DFT results

We ran r2SCAN meta-GGA on LuPd3Au (#1) (ordering with P1 symmetry, 44% of pairs unlike) and found that its formation enthalpy is -0.69 eV per atom.